Task: estimate the r2SCAN with semicore states result for an O atom (bonded to 3 In and 1 Ga at 2.14 to 2.22 Å) in amorphous InGaZnO4 (cooled at 270 K/ps) (defect-free, quenched sample 5) (remark: such values missed their lab check; a learned potential made the glass; the sign means little, as η is near 1).
Answer: oxygen-17 quadrupolar coupling C_Q -1.32 MHz